Calculated properties

* Ti-Ru-Ir-Al compound Ti2Ru4IrAl3 in P4mm, (001)-plane biaxial strain: -1.6%: DFT-PBEsol V/N 13.3 Å³ per atom
* In5GaN6 in P31m: DFT-r2SCAN K_0 148 GPa
* K3V2F9 (potassium vanadium fluoride) in P-62c: PBE+U length of lattice vector a 5.978 Å, length of lattice vector c 14.81 Å
* Sc3NbN4 (scandium niobium nitride) in Pm-3m, cell parameters taken from HfSc3N4: DFT-PBEsol min. optical phonon freq. at Γ (imag. as negative) 214.2 1/cm